| compound | symmetry | case | theory | remark | base-10 logarithm of the solid solubility of hydrogen at 100 °C in atoms per matrix atom | base-10 logarithm of the solid solubility of hydrogen at 400 °C in atoms per matrix atom | base-10 logarithm of the solid solubility of hydrogen at 800 °C in atoms per matrix atom |
|---|---|---|---|---|---|---|---|
| CoSi | P2_13 | H interstitial defect (H(i)), P_H2 = 1 bar, solid solution only, compounds not considered | PBEsol on rescaled r2SCAN geometries | not checked against measurements | -12.4 | -8.6 | -6.8 |
| WSi2 | I4/mmm | H interstitial defect (H(i)), P_H2 = 1 bar, solid solution only, compounds not considered | r2SCAN meta-GGA | not checked against measurements | -23.6 | -14.6 | -10.4 |